First-principles data

barium gallium silicide Ba4Ga3Si in Pmm2, spin-unpolarized; r²SCAN; shear modulus 12.6 GPa; Young's modulus E 32.3 GPa
lithium iron tungsten oxide Li2FeW2O8 in P-1; r2SCAN+U; shear modulus 56 GPa; Young's modulus E 143 GPa
CaGeN in P4/nmm; r²SCAN; shear modulus 57 GPa; Young's modulus E 141 GPa
TlLaSe2 in R-3m; r2SCAN+rVV10; shear modulus 21 GPa; Young's modulus E 55 GPa
lanthanum indium oxide La2InO2 in I4/mmm; r²SCAN; shear modulus 31 GPa; Young's modulus E 79 GPa
Mn-Fe compound MnFe7 in I4/mmm; r²SCAN; shear modulus 71 GPa; Young's modulus E 185 GPa
gallium titanium tantalum oxide GaTiTaO6 in P42nm; r²SCAN; shear modulus 115.6 GPa; Young's modulus E 298 GPa
Cr5SiB2 in I4/mcm; r²SCAN; shear modulus 160.5 GPa; Young's modulus E 363 GPa
lithium silver fluoride Li3AgF6 in R3; r²SCAN; shear modulus 27 GPa; Young's modulus E 70 GPa
Cs2Ba(SeO3)2 in R-3m; r²SCAN; shear modulus 12 GPa; Young's modulus E 32 GPa
Ti3P in P42/n; r²SCAN; shear modulus 87 GPa; Young's modulus E 219 GPa
CsSb2S4 in P-1; r²SCAN; shear modulus 10 GPa; Young's modulus E 24 GPa